| Formula | Case | Theory | Remark | Result |
|---|---|---|---|---|
| Al(CH3) + H → Al + CH4 (all species adsorbed on Ru(0001)) | - | harmonic transition-state theory on RPBE//rev-vdW-DF2 | - | log10 of the site-normalized forward rate constant in s⁻¹ at unit coverages, 200 °C -6.7; log10 of the site-normalized forward rate constant in s⁻¹ at unit coverages, 300 °C -3.3; log10 of the site-normalized forward rate constant in s⁻¹ at unit coverages, 400 °C -0.9; base-10 logarithm of the per-site reverse rate constant in s⁻¹ at 300 °C and unit coverages 2.0 |
| reaction Ni(CH2CHCH2)(Cp)* → Ni(CH2CHCH2)* + (Cp)* on Al/Ni-terminated NiAl(110) | - | harmonic transition-state theory on rev-vdW-DF2 | this method missed its lab check on barriers; the saddle is mainly another motion than the bond's breaking | decadic logarithm of the forward rate coefficient in s⁻¹ at 200 °C 0.2; decadic logarithm of the forward rate coefficient in s⁻¹ at 300 °C 2.3; decadic logarithm of the forward rate coefficient in s⁻¹ at 400 °C 3.8; base-10 logarithm of the per-site reverse rate constant in s⁻¹ at 300 °C and unit coverages -4.7; log10 of the probability of reaction per surface impingement from the gas at 300 °C -9.5 |
| reaction SiCl* → Cl* + Si* on Sc/Si-terminated ScSi(010) (axes c < a < b) | - | harmonic transition-state theory on optB88-vdW//rev-vdW-DF2 | the same calculation in rev-vdW-DF2 missed its lab check on barriers; a bond is so stretched that an adsorbate may be little more than its pieces | decadic logarithm of the forward rate coefficient in s⁻¹ at 200 °C 12.1; decadic logarithm of the forward rate coefficient in s⁻¹ at 300 °C 12.2; decadic logarithm of the forward rate coefficient in s⁻¹ at 400 °C 12.2 |
| decomposition of surface-bound NHNH to 2 surface-bound NH fragments on the Mo(111) facet | - | harmonic transition-state theory on r2SCAN+rVV10//rev-vdW-DF2 | the same calculation in rev-vdW-DF2 missed its lab check on barriers | decadic logarithm of the forward rate coefficient in s⁻¹ at 200 °C 10.4; decadic logarithm of the forward rate coefficient in s⁻¹ at 300 °C 10.9; decadic logarithm of the forward rate coefficient in s⁻¹ at 400 °C 11.2; base-10 logarithm of the per-site reverse rate constant in s⁻¹ at 300 °C and unit coverages -8.6; log10 of the probability of reaction per surface impingement from the gas at 300 °C 0.0 |
| splitting of surface-bound SiCl3 into surface-bound SiCl2 and one chlorine adatom on the nickel/silicon-terminated (010) face of NiSi (b the shortest axis, c the longest) | - | harmonic transition-state theory on optB88-vdW//rev-vdW-DF2 | the same calculation in rev-vdW-DF2 missed its lab check on barriers | decadic logarithm of the forward rate coefficient in s⁻¹ at 200 °C 10.3; decadic logarithm of the forward rate coefficient in s⁻¹ at 300 °C 10.6; decadic logarithm of the forward rate coefficient in s⁻¹ at 400 °C 10.8; base-10 logarithm of the per-site reverse rate constant in s⁻¹ at 300 °C and unit coverages 4.8 |
| the reaction W(CH3)Cl4* + H* → WCl4* + CH4* on W(110) | - | harmonic transition-state theory on rev-vdW-DF2 | this method missed its lab check on barriers; the path may rise further; only an estimate, as no saddle converged | log10 of the site-normalized forward rate constant in s⁻¹ at unit coverages, 200 °C -1.7; log10 of the site-normalized forward rate constant in s⁻¹ at unit coverages, 300 °C 1.0; log10 of the site-normalized forward rate constant in s⁻¹ at unit coverages, 400 °C 2.8; base-10 logarithm of the per-site reverse rate constant in s⁻¹ at 300 °C and unit coverages 0.5 |
| CHNH2* → NH2* + CH* on the Si-terminated ZrSi2(021) surface (c < a < b) | - | harmonic transition-state theory on r2SCAN+rVV10//rev-vdW-DF2 | the same calculation in rev-vdW-DF2 missed its lab check on barriers | decadic logarithm of the forward rate coefficient in s⁻¹ at 200 °C -1.3; decadic logarithm of the forward rate coefficient in s⁻¹ at 300 °C 1.2; decadic logarithm of the forward rate coefficient in s⁻¹ at 400 °C 3.0; base-10 logarithm of the per-site reverse rate constant in s⁻¹ at 300 °C and unit coverages -14.0 |
| IrH(CO)2(ads) → IrH(CO)(ads) + CO(ads) on Ir(111) | - | harmonic transition-state theory on RPBE//rev-vdW-DF2 | - | decadic logarithm of the forward rate coefficient in s⁻¹ at 200 °C 9.0; decadic logarithm of the forward rate coefficient in s⁻¹ at 300 °C 9.6; decadic logarithm of the forward rate coefficient in s⁻¹ at 400 °C 10.1; base-10 logarithm of the per-site reverse rate constant in s⁻¹ at 300 °C and unit coverages 9.1 |
| dissociation of adsorbed SiFN(CH3)2 into adsorbed SiN(CH3)2 and an adsorbed F atom on Si-terminated IrSi(011) (axes b < a < c) | - | harmonic transition-state theory on optB88-vdW//rev-vdW-DF2 | the same calculation in rev-vdW-DF2 missed its lab check on barriers | decadic logarithm of the forward rate coefficient in s⁻¹ at 200 °C 4.5; decadic logarithm of the forward rate coefficient in s⁻¹ at 300 °C 6.2; decadic logarithm of the forward rate coefficient in s⁻¹ at 400 °C 7.3; base-10 logarithm of the per-site reverse rate constant in s⁻¹ at 300 °C and unit coverages 9.1 |
| CH3* → CH2* + H* on Al/Co-terminated CoAl(110) | - | harmonic transition-state theory on rev-vdW-DF2 | this method missed its lab check on barriers | decadic logarithm of the forward rate coefficient in s⁻¹ at 200 °C 9.9; decadic logarithm of the forward rate coefficient in s⁻¹ at 300 °C 10.5; decadic logarithm of the forward rate coefficient in s⁻¹ at 400 °C 10.9; base-10 logarithm of the per-site reverse rate constant in s⁻¹ at 300 °C and unit coverages 7.8 |
| SiI2CH2CHCH2* → CH2CHCH2* + SiI2* on Si-terminated NiSi2(111) | - | harmonic transition-state theory on optB88-vdW//rev-vdW-DF2 | the same calculation in rev-vdW-DF2 missed its lab check on barriers; a reactant or product has no intact minimum; further bonds break past the saddle | decadic logarithm of the forward rate coefficient in s⁻¹ at 200 °C 3.5; decadic logarithm of the forward rate coefficient in s⁻¹ at 300 °C 5.5; decadic logarithm of the forward rate coefficient in s⁻¹ at 400 °C 6.8 |
| the reaction CH3NCH* → CH3N* + CH* on Al/Rh-terminated RhAl(110) | - | harmonic transition-state theory on RPBE//rev-vdW-DF2 | - | decadic logarithm of the forward rate coefficient in s⁻¹ at 200 °C -3.8; decadic logarithm of the forward rate coefficient in s⁻¹ at 300 °C -0.9; decadic logarithm of the forward rate coefficient in s⁻¹ at 400 °C 1.2; base-10 logarithm of the per-site reverse rate constant in s⁻¹ at 300 °C and unit coverages 3.5 |
| the reaction CCCCC* → CCCC* + C* on Si-terminated tetragonal MoSi2(112) | - | harmonic transition-state theory on r2SCAN+rVV10//rev-vdW-DF2 | the same calculation in rev-vdW-DF2 missed its lab check on barriers; the surface itself rearranges | decadic logarithm of the forward rate coefficient in s⁻¹ at 200 °C -7.5; decadic logarithm of the forward rate coefficient in s⁻¹ at 300 °C -3.8; decadic logarithm of the forward rate coefficient in s⁻¹ at 400 °C -1.2; base-10 logarithm of the per-site reverse rate constant in s⁻¹ at 300 °C and unit coverages 4.4 |
| the reaction CHNC(CH3)NC* + O* → CNC(CH3)NC* + OH* on Co(0001) | - | harmonic transition-state theory on optB88-vdW//rev-vdW-DF2 | the same calculation in rev-vdW-DF2 missed its lab check on barriers | log10 of the site-normalized forward rate constant in s⁻¹ at unit coverages, 200 °C 3.2; log10 of the site-normalized forward rate constant in s⁻¹ at unit coverages, 300 °C 5.2; log10 of the site-normalized forward rate constant in s⁻¹ at unit coverages, 400 °C 6.5; base-10 logarithm of the per-site reverse rate constant in s⁻¹ at 300 °C and unit coverages 1.9 |
| the reaction SiH3OC(CH3)(CHC(CH3)(O))* → SiH2OC(CH3)(CHC(CH3)(O))* + H* on Ru/Si-terminated CsCl-type RuSi(110) | - | harmonic transition-state theory on optB88-vdW//rev-vdW-DF2 | the same calculation in rev-vdW-DF2 missed its lab check on barriers; a lower, chelated state may have been missed; it probably has a faster way to split | decadic logarithm of the forward rate coefficient in s⁻¹ at 200 °C 11.1; decadic logarithm of the forward rate coefficient in s⁻¹ at 300 °C 11.5; decadic logarithm of the forward rate coefficient in s⁻¹ at 400 °C 11.9 |
| surface reaction Al(CH3)2Cl_ads → Al(CH3)Cl_ads + CH3_ads at the Al/Sc-terminated (111) surface of Al3Sc | - | harmonic transition-state theory on optB88-vdW//rev-vdW-DF2 | the same calculation in rev-vdW-DF2 missed its lab check on barriers | decadic logarithm of the forward rate coefficient in s⁻¹ at 200 °C 7.0; decadic logarithm of the forward rate coefficient in s⁻¹ at 300 °C 7.9; decadic logarithm of the forward rate coefficient in s⁻¹ at 400 °C 8.5; base-10 logarithm of the per-site reverse rate constant in s⁻¹ at 300 °C and unit coverages 7.4; log10 of the probability of reaction per surface impingement from the gas at 300 °C 0.0 |
| reaction HMe-amd* → Me-amd* + H* on Si-terminated MnP-type RhSi(011) (axes b < a < c) | HMe-amd: N,N'-dimethylacetamidine, Me-amd: N,N'-dimethylacetamidinate | harmonic transition-state theory on r2SCAN+rVV10//rev-vdW-DF2 | the same calculation in rev-vdW-DF2 missed its lab check on barriers | decadic logarithm of the forward rate coefficient in s⁻¹ at 200 °C 5.8; decadic logarithm of the forward rate coefficient in s⁻¹ at 300 °C 6.9; decadic logarithm of the forward rate coefficient in s⁻¹ at 400 °C 7.7; base-10 logarithm of the per-site reverse rate constant in s⁻¹ at 300 °C and unit coverages 5.5; log10 of the probability of reaction per surface impingement from the gas at 300 °C 0.0 |
| reaction Al(C2H5)3Cl* + Ti(N(CH3)2)2Cl* → Ti(N(CH3)2)2(C2H5)Cl* + Al(C2H5)2Cl* on Al-terminated γ-TiAl(110) | - | harmonic transition-state theory on optB88-vdW//rev-vdW-DF2 | the same calculation in rev-vdW-DF2 missed its lab check on barriers; DFT didn't follow the whole path | log10 of the site-normalized forward rate constant in s⁻¹ at unit coverages, 200 °C -0.3; log10 of the site-normalized forward rate constant in s⁻¹ at unit coverages, 300 °C 1.9; log10 of the site-normalized forward rate constant in s⁻¹ at unit coverages, 400 °C 3.5; base-10 logarithm of the per-site reverse rate constant in s⁻¹ at 300 °C and unit coverages 3.0 |
| CCHCHC(O)CHC(ads) → CHCHC(ads) + CCHCO(ads) on Rh(111) | - | harmonic transition-state theory on optB88-vdW//rev-vdW-DF2 | the same calculation in rev-vdW-DF2 missed its lab check on barriers | decadic logarithm of the forward rate coefficient in s⁻¹ at 200 °C 5.0; decadic logarithm of the forward rate coefficient in s⁻¹ at 300 °C 6.5; decadic logarithm of the forward rate coefficient in s⁻¹ at 400 °C 7.6; base-10 logarithm of the per-site reverse rate constant in s⁻¹ at 300 °C and unit coverages 6.8 |
| reaction Ti(CH3CH(CH3)O)2N* + H* → Ti(CH3CH(CH3)O)N* + CH3CH(CH3)OH* on N/Ti-terminated TiN(100) | - | harmonic transition-state theory on optB88-vdW//rev-vdW-DF2 | the same calculation in rev-vdW-DF2 missed its lab check on barriers; the saddle is only one stage's, and another may be higher; DFT didn't follow the whole path | log10 of the site-normalized forward rate constant in s⁻¹ at unit coverages, 200 °C -9.2; log10 of the site-normalized forward rate constant in s⁻¹ at unit coverages, 300 °C -5.4; log10 of the site-normalized forward rate constant in s⁻¹ at unit coverages, 400 °C -2.7 |
| dissociation of adsorbed HCN into adsorbed CN and an adsorbed H atom on Si-terminated PtSi(011) (axes b < a < c) | - | harmonic transition-state theory on rev-vdW-DF2 | this method missed its lab check on barriers; the saddle is mainly another motion than the bond's breaking | decadic logarithm of the forward rate coefficient in s⁻¹ at 200 °C 6.0; decadic logarithm of the forward rate coefficient in s⁻¹ at 300 °C 7.5; decadic logarithm of the forward rate coefficient in s⁻¹ at 400 °C 8.5; base-10 logarithm of the per-site reverse rate constant in s⁻¹ at 300 °C and unit coverages 2.1; log10 of the probability of reaction per surface impingement from the gas at 300 °C -0.1 |
| dissociation of adsorbed CHOH into COH* and H* on Al-terminated θ-CuAl2(001) | - | harmonic transition-state theory on r2SCAN+rVV10//rev-vdW-DF2 | the same calculation in rev-vdW-DF2 missed its lab check on barriers | decadic logarithm of the forward rate coefficient in s⁻¹ at 200 °C -6.0; decadic logarithm of the forward rate coefficient in s⁻¹ at 300 °C -2.5; decadic logarithm of the forward rate coefficient in s⁻¹ at 400 °C -0.1; base-10 logarithm of the per-site reverse rate constant in s⁻¹ at 300 °C and unit coverages 6.9 |
| dissociation of adsorbed BO into adsorbed B and O on Al-terminated RuAl(100) | - | harmonic transition-state theory on r2SCAN+rVV10//rev-vdW-DF2 | the same calculation in rev-vdW-DF2 missed its lab check on barriers | decadic logarithm of the forward rate coefficient in s⁻¹ at 200 °C -10.0; decadic logarithm of the forward rate coefficient in s⁻¹ at 300 °C -6.1; decadic logarithm of the forward rate coefficient in s⁻¹ at 400 °C -3.3; base-10 logarithm of the per-site reverse rate constant in s⁻¹ at 300 °C and unit coverages 9.7 |
| the reaction Ti(CH3CH(CH3)O)3* → Ti(CH3CH(CH3)O)2* + CH3CH(CH3)O* on Si-terminated C49-TiSi2(021) (axes a < c < b) | - | harmonic transition-state theory on RPBE//rev-vdW-DF2 | - | decadic logarithm of the forward rate coefficient in s⁻¹ at 200 °C 9.5; decadic logarithm of the forward rate coefficient in s⁻¹ at 300 °C 10.0; decadic logarithm of the forward rate coefficient in s⁻¹ at 400 °C 10.4 |